DFT results

[HSE06+D3] Bi₈Te₉S₃ (No. 6): energy of mixing from Bi2S3 and Bi2Te3 in the Pnma structure = 20.56 meV/atom